First-principles data

Formula & Space group & System & Theory & Remark & Result \\
\hline
BiMnSe3 & P21/m & (010) surface, 3.6 Å film & PBEsol+DMFT & - & largest persistent d-electron local moment in the paramagnet 3.568 Bohr magnetons; largest instantaneous d-shell magnetic moment 3.750 Bohr magnetons \\
CuSiO$_{3}$ (copper metasilicate) & Pmma & Bi incorporated on the Si sublattice, substitution level 1/6 & PBEsol+DMFT & not the ground state & largest persistent d-electron local moment in the paramagnet 0.872 Bohr magnetons; largest instantaneous d-shell magnetic moment 0.945 Bohr magnetons \\
RuCo$_{2}$Cu & R3m & Mn incorporated on the Co sublattice (site 4 of 4), 25% Mn-doped & PBEsol+DMFT & - & largest persistent d-electron local moment in the paramagnet 2.788 Bohr magnetons; largest instantaneous d-shell magnetic moment 3.197 Bohr magnetons \\
Ni$_{5}$Ga$_{2}$Sb & I4/mmm & - & PBEsol+DMFT & - & largest persistent d-electron local moment in the paramagnet 0.074 Bohr magnetons; largest instantaneous d-shell magnetic moment 0.976 Bohr magnetons; quasiparticle mass enhancement 1.361 \\
Fe$_{3}$Co$_{3}$Ni & I4mm & - & PBEsol+DMFT & - & largest persistent d-electron local moment in the paramagnet 2.092 Bohr magnetons; largest instantaneous d-shell magnetic moment 2.530 Bohr magnetons \\
NiTeS$_{2}$ & R$\bar{3}$m & neutral Te vacancy, periodic cell with 28 atoms & PBEsol+DMFT & - & largest persistent d-electron local moment in the paramagnet 0.276 Bohr magnetons; largest instantaneous d-shell magnetic moment 1.139 Bohr magnetons \\
ZrNbMoIr & F$\bar{4}$3m & - & PBEsol+DMFT & - & largest persistent d-electron local moment in the paramagnet 0.066 Bohr magnetons; largest instantaneous d-shell magnetic moment 1.718 Bohr magnetons \\
HfCrP & - & (001)-oriented film, ca. 8 Å thick & PBEsol+DMFT & - & largest persistent d-electron local moment in the paramagnet 0.442 Bohr magnetons; largest instantaneous d-shell magnetic moment 2.069 Bohr magnetons; quasiparticle mass enhancement 1.302 \\
MnAl$_{2}$Ge & - & (001)-oriented film, around 8 Å in thickness, indices relative to the ordered structure's axes & PBEsol+DMFT & - & largest persistent d-electron local moment in the paramagnet 0.739 Bohr magnetons; largest instantaneous d-shell magnetic moment 2.040 Bohr magnetons; quasiparticle mass enhancement 1.960 \\
VOF$_{2}$ (vanadyl difluoride) & Pnn2 & - & PBEsol+DMFT & - & largest persistent d-electron local moment in the paramagnet 1.052 Bohr magnetons; largest instantaneous d-shell magnetic moment 1.556 Bohr magnetons \\
Co$_{2}$Zn$_{2}$Ga & P4/mbm & - & PBEsol+DMFT & - & largest persistent d-electron local moment in the paramagnet 0.131 Bohr magnetons; largest instantaneous d-shell magnetic moment 1.342 Bohr magnetons; quasiparticle mass enhancement 1.400 \\
SrRu$_{2}$O$_{6}$ & P$\bar{3}$1m & - & PBEsol+DMFT & - & largest persistent d-electron local moment in the paramagnet 0.798 Bohr magnetons; largest instantaneous d-shell magnetic moment 1.862 Bohr magnetons \\